Calculated properties

Crystal, Space group, System, Functional, Remark, Result, measured
Cd2SnSiO6, R3, -, MACE-MPA-0 (machine-learned potential), -, bulk modulus B_0 161 GPa, -
ordered Hf0.5Zr0.5Br1.5Cl2.5, "P1, #1", -, optB88-vdW, -, ΔH_f -2.0 eV atom⁻¹, -
ordered TiTa0.5Nb0.5O4, "Immm, #71", -, DFT (PBEsol), -, density 6.225 g/cc; average nearest-neighbor distance 1.989 Å; cell parameter a 5.950 Å; lattice parameter b 6.615 Å; lattice parameter c 6.744 Å; Ta–neighbour distance averaged over the 6 closest atoms 2.008 Å, -
GeSi2N4, "Pm, #6", -, r2SCAN0, -, theoretical band gap 6.5 eV, -
HfSe2, -, sheet, HSE06 hybrid DFT, -, IP 6.1 eV, -
ordered W0.5Mo0.5SeTe, "P3m1, #156", "neutral molybdenum antisite on the tungsten site (site 1 of 2), 36-atom supercell, referenced to the pure elements", r2SCAN+rVV10, -, E_form -0.6 eV, -
cinnabar-type cadmium telluride (10-10), -, t_film = 13.3 Å, DFT (PBEsol), -, electron affinity χ 3.3 eV, CdTe (F-43m): electron affinity 4.4 eV (approximate value)
Si2CGe (100), "Pmn21, #31", t_film = 10.1 Å, r2SCAN meta-GGA, doubtful: it includes the strain energy of another functional's geometry, E_surf 1.1 J m⁻², -
HfTa3WC5, "Cm, #8", "neutral vacancy on the carbon sublattice (site 4 of 5), 30-atom supercell", DFT (PBE), -, electronic density of states near the Fermi level (within about 0.4 eV) 0.315 states/eV per atom, -
Sc2AlN3, "P-3m1, #164", "neutral aluminum antisite on the scandium site, 24-atom supercell, referenced to the pure elements", DFT-LDA, -, E_form 1.9 eV, -
SnGe5Si2, R3m, "neutral Ge vacancy (site 4 of 5), 32-atom cell, from the pure elements", DFT-LDA, doubtful: it includes the strain energy of another functional's geometry, E_form 3.2 eV, -
TaW, Cmmm, "(010) surface, 13.9 Å film", PET-MAD-S 1.6 (machine-learned potential), -, E_surf 2.9 J m⁻², -
pyrite-type gold diantimonide (001), -, t_film = 13.3 Å, DFT (PBE), -, work function 4.4 eV, -
Li3Pb, Fm-3m, "neutral Li vacancy (next to 4 Li and 4 Pb), 32-atom cell", LAK, -, electronic density of states near the Fermi level (within about 0.4 eV) 0.309 states/eV per atom, -
CoNiGe2Si2 (11-20), "R-3m, #166", t_film = 5.8 Å, DFT (PBEsol), -, work function 4.8 eV, -
copper aluminate, "Fd-3m, #227", -, SevenNet-0 (machine-learned potential), -, ΔH_f -2.3 eV atom⁻¹, formation enthalpy -1823 kJ/mol (298 K)
VMn7C2, P4/mmm, -, MACE-MPA-0 (machine-learned potential), -, ΔH_f -0.1 eV atom⁻¹, -
ordered PdGe0.5Si0.5 (100), "P21, #4", t_film = 4.9 Å, DFT (PBEsol), -, average nearest-neighbor distance 2.459 Å; z_max − z_min of the slab's atomic positions 3.350 Å; minimum interatomic distance 2.398 Å, -
HfSnSe2Te2, "Pm, #6", "freestanding sheet, 1-layer-thick film", rev-vdW-DF2, -, cleaving energy 0.3 J m⁻², -
K3TaNbSbO9, "Amm2, #38", -, DFT (PBEsol), doubtful: the cell and its end members may not have kept one structure, mixing enthalpy with respect to Cmmm K3TaNb2O9 and Cmmm K3TaSb2O9 -12.41 meV atom⁻¹, -
ordered Sc0.8In0.2N, "C2/m, #12", "neutral interstitial oxygen, 30-atom supercell, referenced to the pure elements", SevenNet-l3i5 (machine-learned potential), -, E_form 0.9 eV, -
Al3PN2, Cmc21, -, DFT (PBE), -, cell volume per atom 13 Å3/atom, -
Ba2Sn, "Pnma, #62", "cadmium on the tin site, 1 in every 8 substituted", HSEsol, -, net spin magnetization integrated over the cell 2 μB; largest single-site spin moment (m_max) 0.148 μB, -
FeB-type HfSi, Pnma, "neutral Si interstitial, 32-atom cell, Hf-rich", DFT-LDA, doubtful: it includes the strain energy of another functional's geometry, E_form 5.6 eV, -